Simulation summary

WC predicts that Cd1 O3 Sr2 in C2/m (remark: doubtful: it includes the strain energy of another functional's geometry) has an E − E(Immm ordering) of 6.193 meV per atom.
HSE12s gives Ga1 In2 Sb3 in C2/c (remark: doubtful: it includes the strain energy of another functional's geometry) an E − E(Immm ordering) of -1.576 meV per atom.
vdW-DF-cx gives Ge1 Hf2 O8 Sn1 in Imm2 (remark: doubtful: it includes the strain energy of another functional's geometry) an E − E(Immm ordering) of 30.05 meV per atom.
DFT-HSE06 gives As2 Sc3 Se1 in C2/m (ordered C2/m structure) (remark: doubtful: it includes the strain energy of another functional's geometry) an E − E(Immm ordering) of 0.443 meV per atom.
DFT-r2SCAN predicts that O8 V1 W3 in Pmmm (remark: doubtful: the cells may be in different spin or electronic states, so their differences needn't come from the stated change) has an E − E(Immm ordering) of 57.33 meV per atom.
optB88-vdW gives Sb2 Sc3 Te1 in C2/c (remark: doubtful: it includes the strain energy of another functional's geometry) an E − E(Immm ordering) of -0.173 meV per atom.
PBEsol+D3 gives S3 Sn1 Sr2 in C2/m (remark: doubtful: it includes the strain energy of another functional's geometry) an E − E(Immm ordering) of 11.97 meV per atom.
TM gives Al1 B4 Ga1 in Fmm2 (remark: doubtful: it includes the strain energy of another functional's geometry) an E − E(Immm ordering) of -3.470 meV per atom.
DFT-PBEsol predicts that Lu2SSe2 in Imm2 (remark: doubtful: it relaxed to a cell whose proportions differ from the given one's by over 8%) has an E − E(Immm ordering) of -5.315 meV per atom.
optB88-vdW predicts that Ca1 Mg2 S3 in C2/m (remark: doubtful: it includes the strain energy of another functional's geometry) has an E − E(Immm ordering) of -8.359 meV per atom.
MS-PBEl predicts that Ba2 Ca1 O1 P2 Sr1 in Cmcm has an E − E(Immm ordering) of -7.467 meV per atom.